Calculated properties

SnGe2Te3 (space group P4/mmm, tetragonal) (at 4 GPa) was studied in r²SCAN, where its lattice constant a equals 4.230 Å, its lattice constant c equals 17.91 Å, its density equals 6.703 g/cm³, its mean distance to the nearest neighbour equals 2.945 Å, its shortest distance from Sn to its first shell of neighbours equals 2.991 Å and its longest distance from Sn to its first shell of neighbours equals 3.044 Å.
TaW3N4 (space group P-3m1, trigonal) was studied in RPBE (remark: doubtful: it includes the strain energy of another functional's geometry), where its formation energy equals -0.22 eV per atom.
Ca2FeB2O6 (space group P21/c, monoclinic) was studied in r²SCAN, where its calculated gap between filled and empty bands at the mesh's k-points, which can be wider than the band gap (0 if under 0.1 eV) equals 1.37 eV.
AgCd2CCl (space group Imma, orthorhombic) (Cm order) was studied in r²SCAN, where its formation energy equals 0.16 eV per atom.
LaAgOSe (space group I41md, tetragonal) was studied in GGA-PBEsol, where its volume equals 19.5 Å³ per atom.
Within GGA-PBE, Mg2ScGa3O8 (space group Cm, monoclinic) (-1.5% biaxial strain in the (001) plane) is found to have a lattice constant a of 16.80 Å, a lattice constant b of 3.236 Å, a lattice constant c of 5.790 Å, a density of 4.569 g/cm³, a mean distance to the nearest neighbour of 1.962 Å and a shortest distance from Ga to its first shell of neighbours of 1.893 Å.
SnGeSiS6 (space group Cc) was studied in GGA-PBE, where its hole mass (harmonic mean over directions) equals 1.360 m_e.
Within GGA-PBEsol, Ga3AlAs3Sb (space group Cm, monoclinic) is found to have a lattice constant a of 13.55 Å, a lattice constant b of 4.090 Å, a lattice constant c of 7.078 Å, a density of 5.011 g/cm³, a mean distance to the nearest neighbour of 2.471 Å and a β of the conventional cell of 100.1 °.